Simulation summary

When monoclinic ZrBaAsPO8 [Cm] (-2.4% biaxial strain in the (001) plane) is calculated with PET-OMAD-S+D3(BJ) (machine-learned potential), the energy difference ΔE with respect to the unstrained lattice is 6.356 meV per atom and the average of the two in-plane principal stresses (tension taken as positive) is -2.866 GPa.